Compound	System	Functional	Remark	Result
Si(100)-(2×1) slab fully H-capped at the dimers, one H per dimer atom	etch step (*Si)2(*SiH)SiH + H2O(g) + H2O(g) → (*Si)2SiH(OH) + *SiH2 + H2O(g) (H2O breaking the Si-Si dimer bond, with a second H2O as the proton's relay), 1.18 nm² cell	transition-state theory on HSE06-D3(BJ)//r2SCAN+rVV10	r2SCAN+rVV10 missed its lab check on barriers	log10 of the unimolecular rate constant in s⁻¹ at 25 °C, adsorbed state to transition state -8.3; log10 of the unimolecular rate constant in s⁻¹ at 250 °C, adsorbed state to transition state -0.5; log10 of the unimolecular rate constant in s⁻¹ at 600 °C, adsorbed state to transition state 3.5
amorphous SiO$_{2}$ with 4.1 OH/nm²	reaction O-H* + (O)2Al(OiPr)* → (O)3Al* + iPrOH (later ligand exchange; following O-H* + AlMe2(OiPr) → O-AlMe(OiPr)* + CH4 and then O-H* + O-AlMe(OiPr)* → (O)2Al(OiPr)* + CH4; the grafted Al is bonded to two O, one OH and one Si of the surface), 1.45 nm² cell	transition-state theory on r2SCAN+rVV10	this method missed its lab check on barriers; one patch of a glass that a learned potential made; the products lie above the transition state	log10 of the rate constant in s⁻¹ at 100 °C 7.6; log10 of the rate constant in s⁻¹ at 200 °C 8.5; log10 of the rate constant in s⁻¹ at 300 °C 9.1; log10 of the rate constant in s⁻¹ at 400 °C 9.5
Cl-terminated Si$_{0.5}$Ge$_{0.5}$(100)-(2×1) surface with one Cl per dimer atom	etch step (*Ge)GeCl3 + *Ge-Cl → *Ge + *Ge + GeCl4(g) (GeCl4 leaving, with a neighbour's Cl; once the site has reacted with 2 Cl2), at a site where one Ge atom starts bonded to Cl at 2.24, Si at 2.38, Si at 2.38, Si at 2.43 Å, 1.22 nm² cell	transition-state theory on HSE06-D3(BJ)//r2SCAN+rVV10	r2SCAN+rVV10 missed its lab check on barriers; a lower path may exist; includes the strain of a crowded layer; one random arrangement of the alloy	log10 of the rate coefficient in s⁻¹ for crossing the activation barrier from an intermediate, 25 °C 1.5; log10 of the rate coefficient in s⁻¹ for crossing the activation barrier from an intermediate, 250 °C 6.3; log10 of the rate coefficient in s⁻¹ for crossing the activation barrier from an intermediate, 600 °C 8.9